r2SCAN run on PdSn2(116) slab (I41/acd, tetragonal), outermost layer Sn, subsurface 2 Sn finished: mean of the two principal surface stresses (tension positive) = 1.9 N/m
r2SCAN with HSE06 band edges run on Ga8SbAs7 (F-43m), Sb on Ga's site, site 16e at 0.62 0.62 0.62, in the growth that favours it most (remark: further charges may be stable) finished: defect formation energy at mid-gap = 1.79 eV
r2SCAN with HSE06 band edges run on SnS2 (Fd-3m, cubic), N_S center finished: (+3/+2) CTL above the VBM = 0.65 eV, (+3/+2) CTL below the CBM = 1.43 eV, (0/−1) CTL above the VBM = 1.35 eV, (0/−1) CTL below the CBM = 0.73 eV
r2SCAN+U run on perovskite NaNiF3(100) slab, outermost layer 2 F, subsurface Na finished: magnetic moment within the atomic spheres of the uppermost Ni atoms = 1.69 Bohr magnetons
r2SCAN with HSE06 band edges run on Ca3Zn3Te2O12 (Ia-3d, cubic), Ca_Zn center, Δμ at the growth limit of lowest defect ΔHf finished: defect formation energy at mid-gap = 1.44 eV
r2SCAN run on Fe2MnAl(001) slab (I4mm, tetragonal), outermost layer MnAl, subsurface 2 Fe finished: vacuum work function = 4.66 eV
r2SCAN run on LaIn0.75Sc0.25O3 (Pnma, orthorhombic), statistically disordered mixed crystal finished: average In–O bond length = 2.17 Å, average Sc–O bond length = 2.12 Å
r2SCAN+rVV10 run on V2PTe2 (R-3m, rhombohedral) finished: exfoliation energy = 22.1 meV/Å², E_exf = 49 meV/atom, exfoliation energy from a more stable stacking = 23.2 meV/Å², Fermi-level DOS of the isolated layer = 0.42 per eV per atom, single-layer work function Φ = 5.19 eV
r2SCAN run on CaLa2B10O19 (C2), (100) surface, ending in B over O, from the bulk band edges finished: IP = 7.16 eV
r2SCAN run on baddeleyite-type HfO2, N_O–N_O finished: binding energy Eb for N_O (q = +2) + N_O (q = +2) → (N_O–N_O) (q = +4) (energy cost of separating the pair) = 3.43 eV, binding energy Eb for N_O (q = +1) + N_O (q = +2) → (N_O–N_O) (q = +3) (energy cost of separating the pair) = 3.88 eV, binding energy Eb for N_O (q = 0) + N_O (q = +2) → (N_O–N_O) (q = +2) (energy cost of separating the pair) = 3.33 eV, binding energy Eb for N_O (q = -1) + N_O (q = +2) → (N_O–N_O) (q = +1) (energy cost of separating the pair) = 2.43 eV, binding energy Eb for N_O (q = -1) + N_O (q = -1) → (N_O–N_O) (q = -2) (energy cost of separating the pair) = -0.23 eV
HSE06 run on SrMg2N2(10-10) slab (P-3m1, trigonal), outermost layer a half layer of Sr, subsurface MgN, from the bulk band edges finished: electron affinity χ = -0.45 eV
r2SCAN with HSE06 band edges run on ZnGa2O4 (Imma, orthorhombic), F_O center, lattice site 8h, frac. coords 0 0.01 0.24, in the growth limit where the defect forms most readily finished: defect formation energy at mid-gap = -0.62 eV
r2SCAN with HSE06 band edges run on MgSiAsP (Cc), Si vacancy (remark: further charges may be stable) finished: emission bandwidth at 300 K for electron capture by a center of charge +1 = 0.43 eV
r2SCAN run on La3Rh7Zn2 (R-3m), neutral La vacancy, site 6c at 0 0 0.14, La-rich finished: formation energy E_f = 2.86 eV
r2SCAN run on Fe5Ga2Si (I4/mmm), (100) surface, ending in Fe5Ga2Si over Fe5Ga2Si finished: magnetic moment within the atomic spheres of the uppermost Fe atoms = 2.83 Bohr magnetons
r2SCAN+rVV10 run on FeVTe4 (Pmn21, orthorhombic) finished: layer height h from lowest to highest nucleus = 3.74 Å, relaxation strain of the exfoliated layer = -1.5 %, bulk layer spacing d = 6.52 Å, closest interlayer contact distance = 3.75 Å